First-principles data

| Formula | Symmetry | Method | Volume [Å³/atom] |
|---|---|---|---|
| K3VF6 | C2/m, no. 12 | r2SCAN+U | 16.5 |